First-principles data

HAl5O8 (space group P63mc), neutral O vacancy (site 3 of 4), 28-atom cell, from the pure elements / DFT (PBEsol) (remark: doubtful: it includes the strain energy of another functional's geometry) / defect formation energy: 6.77 eV
ordered Mg0.2Zn0.8O (space group Cm), neutral O vacancy (VO) (site 2 of 5), 30-atom supercell, referenced to the pure elements / MACE-MPA-0 (machine-learned potential) / defect formation energy: 5.27 eV
WMo7N8 (space group Cm), neutral Mo vacancy (site 3 of 5), 32-atom cell, from the pure elements / PET-OMAD-S (machine-learned potential) / defect formation energy: 1.33 eV
ordered Cd0.5Zn0.5C2N2S2 (space group I-4), neutral N vacancy (VN), 28-atom supercell, referenced to the pure elements / DFT (PBEsol) / defect formation energy: 3.05 eV
SnSi3Ge4 (space group P-43m), neutral Sn-on-Si antisite, 32-atom cell, from the pure elements / LAK / defect formation energy: 0.09 eV
fcc palladium, neutral vacancy (VPd), 27-atom supercell, referenced to the pure elements / PET-OMAD-S (machine-learned potential) / defect formation energy: 1.47 eV; vs experiment: Pd (fcc, Fm-3m): vacancy formation energy 1.85 eV
Sn2Si4C3Ge3 (space group Pmm2), neutral C-on-Sn antisite defect (CSn), 24-atom supercell, referenced to the pure elements / DFT (PBEsol) / defect formation energy: 3.55 eV
GeC (germanium carbide), neutral Ge vacancy (VGe) in a sheet, 32-site supercell, μ_C at the C-rich limit / DFT (PBEsol) / defect formation energy: 9.78 eV
ZrNCl (space group R-3m), neutral Cl interstitial, 24-atom cell, from the pure elements / SCAN (remark: doubtful: it includes the strain energy of another functional's geometry) / defect formation energy: 3.16 eV
Ga2AlSb3 (space group Pm), neutral Sb vacancy (site 4 of 6), 24-atom cell, from the pure elements / DFT (LDA) (remark: doubtful: it includes the strain energy of another functional's geometry) / defect formation energy: 3.09 eV
HfNbC2 (space group Pmmn), neutral Hf vacancy (VHf), 32-atom supercell, referenced to the pure elements / PET-OMAD-S (machine-learned potential) / defect formation energy: 7.17 eV
Heusler FeCo2Ge, neutral Co-on-Ge antisite defect (CoGe), 32-atom supercell, referenced to the pure elements / DFT (PBEsol) / defect formation energy: 0.56 eV
Nb3Ir (space group Pm-3n), neutral Ir-on-Nb antisite, 32-atom cell, Nb-rich / DFT (r2SCAN) / defect formation energy: 2.02 eV
LaIrSi3 (space group I4mm), neutral Si vacancy (VSi) (5-fold site), 45-atom supercell, referenced to the pure elements / DFT (PBEsol) / defect formation energy: 2.23 eV
RuIrBr6 (space group P-31m), neutral Br vacancy (VBr), 24-atom supercell, referenced to the pure elements / SevenNet-l3i5 (machine-learned potential) (remark: doubtful: it includes the strain energy of another functional's geometry) / defect formation energy: 1.53 eV
ordered Cd0.75Zn0.25S (space group P-43m), neutral Zn vacancy (VZn), 32-atom supercell, referenced to the pure elements / DFT (PBEsol) / defect formation energy: 4.27 eV
GaAlN2 (space group P3m1), neutral Ga vacancy, 36-atom cell, from the pure elements / MACE-MPA-0 (machine-learned potential) / defect formation energy: 6.25 eV
Sr2TiTaO6 (space group P4/mmm), neutral O vacancy (VO) (next to 1 Ta and 1 Ti), 30-atom supercell, referenced to the pure elements / DFT (r2SCAN) / defect formation energy: 6.81 eV
tetragonal FeTe (space group P4/nmm), neutral Fe interstitial, 32-atom cell, Te-rich / DFT (r2SCAN) (remark: doubtful: it includes the strain energy of another functional's geometry) / defect formation energy: 0.07 eV
Si2CGe (space group P-4m2), neutral C vacancy (VC), 32-atom supercell, referenced to the pure elements / DFT (PBE) (remark: doubtful: it includes the strain energy of another functional's geometry) / defect formation energy: 0.17 eV
GeSi5 (space group Cm), neutral Si vacancy (VSi) (site 4 of 10), 36-site supercell, μ_Ge at the Ge-rich limit / DFT (r2SCAN) / defect formation energy: 3.84 eV
HfZrCrN3 (space group P3m1), neutral Cr-on-Zr antisite defect (CrZr), 36-atom supercell, referenced to the pure elements / DFT (PBE) / defect formation energy: 2.94 eV
KCuO (space group I4/mmm), neutral interstitial Cu (Cu_i), 36-atom supercell, referenced to the pure elements / PBE+rVV10L (remark: doubtful: it includes the strain energy of another functional's geometry) / defect formation energy: 2.07 eV
B2NP (space group Cm), neutral P vacancy (VP) (site 2 of 3), 36-atom supercell, referenced to the pure elements / DFT (PBEsol) / defect formation energy: 2.62 eV